formula  system  functional  remark  result
GeS2 glass  one Xe atom  transition-state theory on r²SCAN+rVV10  not checked against measurements; a learned potential made the glass; uncertain by an order of magnitude or more; a real film may be far more permeable; in some cells the barrier is only a lower bound for its path, or the top is approximate, as no saddle converged  log10 of the permeation coefficient in mol/(m·s·Pa) (low-pressure limit, 25 °C, median of 5 cells) -29.8; log10 of the permeation coefficient in mol/(m·s·Pa) (low-pressure limit, 200 °C, median of 5 cells) -24.1; log10 of the permeation coefficient in mol/(m·s·Pa) (low-pressure limit, 400 °C, median of 5 cells) -21.2
SiOₓ (amorphous, x = 1.5, cell formula Si44O66)  one HF molecule  transition-state theory on rev-vdW-DF2 on r²SCAN+rVV10 geometries  not checked against measurements; the glass is a bond-switching model; may hold only below about 10^2 Pa; uncertain by an order of magnitude or more; a real film may be far more permeable; in some cells a lower path may be missing  log10 of the permeation coefficient in mol/(m·s·Pa) (low-pressure limit, 25 °C, median of 5 cells) -19.7
LaAlO3 glass  one N2 molecule, at one cell's bottleneck, in a ring of 2 Al, 2 La and 4 O atoms, centred 1.54 Å from the nearest atom of the undisturbed glass, closest contact N to O 2.32 Å  transition-state theory on r²SCAN+rVV10  not checked against measurements; a learned potential made the glass; bonds of the glass change; a lower path may be missing; uncertain by an order of magnitude or more; a real film may be far more permeable  log10 P at 25 °C for that cell (dilute-gas permeability P in mol/(m·s·Pa)) -69.0; log10 P at 200 °C for that cell (dilute-gas permeability P in mol/(m·s·Pa)) -49.3; log10 P at 400 °C for that cell (dilute-gas permeability P in mol/(m·s·Pa)) -39.2